DFT results

RPBE predicts that VSiC₂ in P3m1 has a magnetic moment per atom of 0.07 μB/atom.
DFT (PBEsol) gives BaSr₂Ru₃O₉ in P4/mmm a magnetic moment per atom of 0.36 μB/atom.